Simulation summary

wet-chemical scission of the organosilicate low-k model compound Si(OH)2F–CH3 at its Si–C bond by F⁻ plus NH4⁺ in aqueous medium, associative route in 1 M pre-associated etchant with 3 extra explicit solvent waters
functional: LC-ωPBE-D3(BJ)/SMD//B3LYP-D4
remark: this method missed its lab check; the change with temperature is unreliable
log10 of the per-bond transition state theory rate in s⁻¹ at 80 °C with 1 M preformed etchant complex: -15.5

gas-phase silylation ScCp2Cl + Si2H6 → Sc(SiH3)Cp2 + SiH3Cl
functional: ωB97X-D3(BJ)
length of the reacting Sc–Cl bond in the first reactant: 2.37 Å
BO_Mayer(Sc–Cl) of the reacting bond in reactant 1: 1.00
Hirshfeld partial charge on the Sc atom of the first reactant: 0.44 e
reacting Si–Si bond distance in reactant 2: 2.33 Å
Mayer bond index of the reacting Si–Si bond of the second reactant: 0.95
Si Hirshfeld charge (reaction site, second reactant): 0.2 e

HF2⁻ attack on the Si–N bond of Si(SiH3)2(NH2)–NHSiH3 (SiRN cluster model) in water, 3 extra explicit H2O, [etchant] = 1 M, associative pathway
functional: ωB97M-V/SMD//B3LYP-D4
remark: this method missed its lab check
electronic energy of the third intermediate (an adduct) with respect to the isolated reactants: -63.1 kJ mol⁻¹
electronic energy of the fourth transition state (hydrogen transfer) relative to the isolated reactants: -47.8 kJ mol⁻¹
E(adduct INT4) − E(separated reactants): -57.6 kJ mol⁻¹
Eel(TS5, Si–N cleavage) − Eel(separated reactants): -52.3 kJ mol⁻¹
product complex (PC) electronic energy relative to infinitely separated reactants: -105.5 kJ mol⁻¹

wurtzite GaN, substitutional rhenium impurity at the gallium site (ReGa), charge +2, spin 1, about C3v symmetry, nucleus: Re with 4 N at 1.91 to 1.94 Å, part of the defect and with the most spin
functional: DD-PBE0 on HSE06 geometries
net spin within the atom's Voronoi cell: 1.345 electrons

P21/c monoclinic HfO2 with cation-site Al (3.12%) and anion-site H (1.56%), σ = 0, single SQS configuration, Hf31AlO63H
functional: HSE06 on r2SCAN+rVV10 geometries
remark: not checked against measurements
ΔE_HOMO relative to the polar Pca2_1 phase, aligned at the anions: 0.09 eV
E_CBM − E_CBM(polar Pca21 phase), aligned at the anions: -0.18 eV

rupture of the Si-O bond between Si(OH)3 and OAl(OH)3 in the monoanionic Al silicate cluster by HF in water, microsolvated by 3 extra waters, 1 mol/L etchant, associative route, not the most favorable path found
functional: PBE0-D3(BJ)/SMD//B3LYP-D4
remark: this method missed its lab check; the metal has fewer neighbors than in many solids, so may react far more easily than its film; the metal may hold too few waters; forms with a further bridge, which can be much lower, were left out
overall free-energy barrier ΔG‡ (25 °C, largest climb from the reactants or any earlier minimum): 69.3 kJ mol⁻¹

OH-terminated monoclinic HfO2(001) (7.6 bridging OH nm⁻²), band of the O-H stretch of weakly hydrogen-bonded OH bonded to two Hf (one mode per cell) at the reacting site before the step O-H* + O-HfCl3* → (O)2HfCl2* + HCl (earlier: HfCl4 binds at O-H and loses Cl as HCl; one surface proton had also moved), lateral cell size 1.1 nm²
functional: rev-vdW-DF2
remark: such values missed their lab check in r2SCAN+rVV10
harmonic vibrational wavenumber ν̃: 3604 cm^-1

CSi (P6_3mc), substitutional V on the Si site at the Si-core vacancy-type Frank partial, 4H polytype, b = 1/4[0001], ξ along ⟨11-20⟩, faulted (0001) plane, lowest-energy core among those searched, 12.3 Å line length per defect
functional: DFT (r2SCAN)
remark: not checked against measurements
core-site defect level (+1/0) above bulk Ev: 0.88 eV
core-site defect level (0/-1) above bulk Ev: 1.60 eV
(+1/0) transition level above the bulk valence band maximum for the defect in bulk material: 0.98 eV
(0/-1) transition level above the bulk valence band maximum for the defect in bulk material: 1.76 eV